DFT results

With ωB97M-V/SMD//B3LYP-D4, we obtain for the second transition state in the aqueous cleavage of the Si-O bond of Si(NH2)3-OSiH3 (a cluster model of silicon oxynitride) by HF (3 further explicit waters, etchant at 1 mol/L, associative path; at this point: 2 H transfers) a Wiberg bond order (WBO) of the silicon–oxygen bond to the leaving group of 0.59, an intrinsic atomic orbital partial charge on the central silicon atom of 1.77 e and an IAO atomic charge on the departing O atom of -1.03 e.

With ωB97M-V/SMD//B3LYP-D4, we obtain for the first transition state for Si-O bond cleavage by HF with H$_3$O⁺ in the SiO$_2$ cluster model Si(OSiH$_3$)(OH)$_2$-OSiH$_3$ in water (3 further explicit waters, etchant at 1 mol/L, its parts already together, associative path; at this point: Si-F forms and 3 H transfers) a Wiberg bond order (WBO) of the silicon–oxygen bond to the leaving group of 0.74, an intrinsic atomic orbital partial charge on the central silicon atom of 1.91 e, an IAO atomic charge on the departing O atom of -1.01 e and a Wiberg bond index (WBI) for the incipient Si–F bond of 0.21.

With ωB97M-V/SMD//B3LYP-D4, we obtain for the first intermediate in the aqueous cleavage of the Si-O bond of Si(OH)2F-OSiH3 (a cluster model of SiO2) by water (helped by NH4⁺) (3 further explicit waters, etchant at 1 mol/L, associative path; at this point: adduct) a Wiberg bond order (WBO) of the silicon–oxygen bond to the leaving group of 0.69, an intrinsic atomic orbital partial charge on the central silicon atom of 1.93 e and an IAO atomic charge on the departing O atom of -1.02 e.

Calculations on the first transition state in the aqueous cleavage of the Si-O bond of Si(OH)2F-OSi(OH)3 (a cluster model of SiO2) by HF with H3PO4 (3 further explicit waters, etchant at 1 mol/L, its parts already together, associative path; at this point: Si-F forms and H transfer) with ωB97M-V/SMD//B3LYP-D4 yield a Wiberg bond order (WBO) of the silicon–oxygen bond to the leaving group of 0.70, an intrinsic atomic orbital partial charge on the central silicon atom of 1.98 e, an IAO atomic charge on the departing O atom of -1.02 e and a Wiberg bond index (WBI) for the incipient Si–F bond of 0.20.